DFT results

Be-Ti co-doped h-BN-like AlN (8.33% Be, 8.33% Ti of cation sites), constrained to be planar, unstressed, disorder represented by a single Al$_{40}$Be$_{4}$Ti$_{4}$N$_{48}$ quasirandom cell; r²SCAN+rVV10; V per cation 19.39 Å³; ratio of the c to the a lattice parameter 1.279
polar orthorhombic (Pca21) ZrO2 with La on 6.25% of the cation sites and compensating vacancies on 1.56% of the O sites, (001) film at 0% biaxial strain, one quasi-random Zr30La2O63 cell, uniform polarization reversal with oxygen crossing the cation planes, through Pbcm; r²SCAN+rVV10; saddle-point volume per cation site 33.91 Å³; theoretical energy band gap (at the transition state) 3.80 eV
polar orthorhombic Hf$_{0.5}$Zr$_{0.5}$O$_{2}$ with Ti substituting for 12.5% of the cations, (001) epitaxial film, -2% biaxial strain, alloy modeled by one Hf$_{14}$Zr$_{14}$Ti$_{4}$O$_{64}$ SQS; r²SCAN+rVV10; V per cation 32.01 Å³; mean polar displacement of the anions from their fluorite sites 0.305 Å; σ$_{∥}$ (mean in-plane stress, tensile positive) -9.4 GPa
polar orthorhombic (Pca21) HfO2 with Y on 3.12% of the cation sites and H on 1.56% of the anion sites, stress-free, one quasi-random Hf31YO63H cell, lowest unconstrained path found for polarization reversal in 32 formula units; r²SCAN+rVV10; saddle-point volume per cation site 32.99 Å³; theoretical energy band gap (at the transition state) 4.84 eV
layered hexagonal (held flat) ZnS with Cd on 41.7% of the cation sites, stress-free, one quasi-random Zn28Cd20S48 cell; r²SCAN+rVV10; V per cation 42.54 Å³; ratio of the c to the a lattice parameter 1.400
Sc/V co-substituted Pca2₁ ZrO$_{2}$ (Sc on 9.38% of cation sites, V on 9.38% of cation sites), zero stress, single Zr$_{26}$Sc$_{3}$V$_{3}$O$_{64}$ SQS, lowest-energy unconstrained switching path found, 32 f.u. reversed; r²SCAN+rVV10; saddle-point volume per cation site 33.75 Å³; theoretical energy band gap (at the transition state) 2.49 eV
Mg/W co-substituted Pca2₁ Hf$_{0.5}$Zr$_{0.5}$O$_{2}$ (Mg on 3.12% of cation sites, W on 3.12% of cation sites), zero external stress, single Hf$_{15}$Zr$_{15}$MgWO$_{64}$ SQS cell, concerted ferroelectric switching by O migration across the cation layers via Pbcm; r²SCAN+rVV10; saddle-point volume per cation site 32.56 Å³; theoretical energy band gap (at the transition state) 2.72 eV
polar o-ZrO$_{2}$ with 6.25% of the cations replaced by Er and 1.56% of the O sites left vacant as compensation, (001) film, +2% biaxial strain, Zr$_{30}$Er$_{2}$O$_{63}$ SQS cell, homogeneous polarization switching via the tetragonal phase; r²SCAN+rVV10 (remark: the tetragonal structure is no minimum here, so the path may pass by others; 4f levels left out); saddle-point volume per cation site 35.23 Å³; theoretical energy band gap (at the transition state) 4.09 eV
planar-constrained hexagonal h-Al$_{0.75}$Sc$_{0.25}$N doped with Si on 6.25% of cation sites and charge-balanced by 2.08% cation vacancies, wz (0001) in-plane lattice, ε$_{∥}$ = 0%, 1 SQS, Al$_{32}$Sc$_{12}$Si$_{3}$N$_{48}$; r²SCAN+rVV10; V per cation 20.09 Å³; ratio of the c to the a lattice parameter 1.400; σ$_{∥}$ (mean in-plane stress, tensile positive) -24.6 GPa
cation-deficient wurtzite ZnO with 6.25% of cation sites vacant to compensate Ga on 12.5% of cation sites, cell relaxed to zero stress, single Zn$_{39}$Ga$_{6}$O$_{48}$ SQS, all units switched together via the layered hexagonal phase; r²SCAN+rVV10; saddle-point volume per cation site 22.14 Å³; transition-state c/a ratio 1.306; theoretical energy band gap (at the transition state) 1.50 eV
polar orthorhombic (Pca21) ZrO2 with uncompensated vacancies on 1.56% of the O sites, clamped to the polar phase's (001) plane at -2% biaxial strain, in its own lowest orientation, Zr32O63 cell; r²SCAN+rVV10; V per cation 33.85 Å³; σ$_{∥}$ (mean in-plane stress, tensile positive) -0.2 GPa
layered hexagonal (held flat) AlN with Mg on 8.33% of the cation sites and Ti on 8.33% of the cation sites, clamped to the wurtzite phase's (0001) plane at -1% biaxial strain, one quasi-random Al40Mg4Ti4N48 cell; r²SCAN+rVV10; V per cation 18.73 Å³; ratio of the c to the a lattice parameter 1.430; σ$_{∥}$ (mean in-plane stress, tensile positive) -38.6 GPa
rock-salt AlN co-doped with 8.33 at.% Ga and 8.33 at.% Gd (cation basis), unstressed, disorder represented by a single Al$_{40}$Ga$_{4}$Gd$_{4}$N$_{48}$ quasirandom cell; r²SCAN+rVV10; V per cation 18.03 Å³
polar o-HfO$_{2}$ with 6.25% of the cations replaced by Y and 1.56% of the O sites left vacant as compensation, (001) film with ε$_{xx}$ = ε$_{yy}$ = -1% in the film plane, one Hf$_{30}$Y$_{2}$O$_{63}$ SQS supercell, homogeneous reversal via space group Pbcm, O atoms traversing the cation planes; r²SCAN+rVV10; saddle-point volume per cation site 32.56 Å³; theoretical energy band gap (at the transition state) 3.80 eV
Y-doped tetragonal HfO$_{2}$ (P42/nmc, 12.5% cation substitution, 3.12% of O sites vacant for charge compensation) with dopants sequentially filling adjacent cation planes perpendicular to the b axis of the polar phase, Hf$_{28}$Y$_{4}$O$_{62}$ supercell, cell shape and volume relaxed to zero stress; r²SCAN+rVV10 (remark: the tetragonal cell is distorted, and is tetragonal only on average); V per cation 33.49 Å³
rock salt AlN with P on 8.33% of the anion sites, Al$_{48}$P$_{4}$N$_{44}$ supercell, cell shape and volume relaxed to zero stress; r²SCAN+rVV10; V per cation 17.84 Å³
polar orthorhombic (Pca21) HfO2 with C on 1.56% of the anion sites and compensating vacancies on 1.56% of the O sites, stress-free, Hf32CO62 cell, uniform polarization reversal with oxygen crossing the cation planes, through Pbcm; r²SCAN+rVV10; saddle-point volume per cation site 32.57 Å³; theoretical energy band gap (at the transition state) 2.10 eV
t-ZrO$_{2}$ (space group P42/nmc) with 3.12% Sr on cation sites, 1.56% compensating V_O and 1.56% uncompensated V_O, each per O site, unstressed, disorder represented by a single Zr$_{31}$SrO$_{62}$ quasirandom cell; r²SCAN+rVV10; V per cation 33.75 Å³
Li-Al codoped zincblende ZnO with 8.33% and 8.33% of the cations replaced, respectively, unstressed, disorder represented by a single Zn$_{40}$Li$_{4}$Al$_{4}$O$_{48}$ quasirandom cell; r²SCAN+rVV10; V per cation 22.82 Å³
polar orthorhombic (Pca21) ZrO2 with Ce on 12.5% of the cation sites, (111) film at 0% biaxial strain, one quasi-random Zr28Ce4O64 cell, uniform polarization reversal with the polar and spacer layers swapping roles; r²SCAN+rVV10; saddle-point volume per cation site 34.89 Å³; theoretical energy band gap (at the transition state) 2.47 eV
chromium-doped zinc blende GaN, 4.17 at.% on the cation sublattice, unstressed, disorder represented by a single Ga$_{46}$Cr$_{2}$N$_{48}$ quasirandom cell; r²SCAN+rVV10; V per cation 22.67 Å³; net spin magnetic moment of the simulation cell, parallel initial spins 6 μ_B
layered hexagonal (held flat) AlN with In on 4.17% of the cation sites and Gd on 4.17% of the cation sites, stress-free, one quasi-random Al44In2Gd2N48 cell; r²SCAN+rVV10; V per cation 20.49 Å³; ratio of the c to the a lattice parameter 1.272
wurtzite GaN containing 16.7 at.% indium relative to total cations, (0001)-oriented film at +3% epitaxial strain, biaxial, one Ga$_{40}$In$_{8}$N$_{48}$ special quasirandom structure, uniform switching through the hexagonal layered (h-BN-type) phase; r²SCAN+rVV10; saddle-point volume per cation site 23.38 Å³; transition-state c/a ratio 1.458; theoretical energy band gap (at the transition state) 1.58 eV
polar orthorhombic (Pca21) Hf0.5Zr0.5O2 with Ba on 3.12% of the cation sites and compensating vacancies on 1.56% of the O sites, (111) film at +2% biaxial strain, one quasi-random Zr16Hf15BaO63 cell, uniform polarization reversal with the polar and spacer layers swapping roles; r²SCAN+rVV10 (remark: another path to the same state is lower); saddle-point volume per cation site 36.00 Å³; theoretical energy band gap (at the transition state) 4.37 eV